DFT results

TaMoO4 in P21/c; LDA; volume: 10.3 Å³ per atom
Pt<sub>6</sub>Si<sub>5</sub> in P2<sub>1</sub>/m, monoclinic; PET-MAD-S 1.6 (machine-learned potential); volume: 15.4 Å³ per atom